DFT results

| Formula | Space group | System | Method | Result | experiment |
|---|---|---|---|---|---|
| Si-I | - | - | GW (G0W0 from PBE) | calculated VBM–CBM gap 1.14 eV | band gap = 1.11 eV (300 K) |
| La-123 (Cu₃LaBa₂O₇) | - | - | PBEsol | volume 13.5 Å³ per atom | - |
| PdNi₃ | P3̄m1 | - | PBE | N(E) within ~0.4 eV of E_F 1.612 states/eV per atom; degree of spin polarisation around E_F -67.27 %; largest atomic spin magnetic moment 0.832 μ_B | - |
| SnTiPb₂O₆ | Amm2 | +2.4% shear strain between [010] and [001] | SevenNet-0 (machine-learned potential) | strain-induced change in total energy 1.269 meV/atom; τ_shear 1.230 GPa | - |
| TaSnTiS₆ | P3m1 | +2% biaxial strain in the (0001) plane, other dimensions held | r2SCAN | N(E) within ~0.2 eV of E_F 0.307 states/eV per atom | - |
| AgRb₂SbCl₆ | Fm3̄m | +2.4% biaxial strain in the (111) plane, other dimensions held | PET-MAD-S 1.6 (machine-learned potential) | strain-induced change in total energy 6.169 meV/atom; mean in-plane stress σ_∥ (positive = tensile) 1.293 GPa | - |
| ordered Cd₀.₇₅Zn₀.₂₅Se | P3m1 | - | PBEsol | calculated E_g (direct) 0.568 eV | - |
| FeReB₈ | C2/m | - | PBE | N(E) within ~0.2 eV of E_F 0.240 states/eV per atom | - |